{"formula": "Cs2K2Na4TeSe3", "sg": "Pm, No. 6", "xc": "LAK", "remark": "doubtful: it includes the strain energy of another functional's geometry", "energy relative to the composition-weighted average of CsKNa2Te2 and CsKNa2Se2 in their P21/m forms [meV atom⁻¹]": 14.26}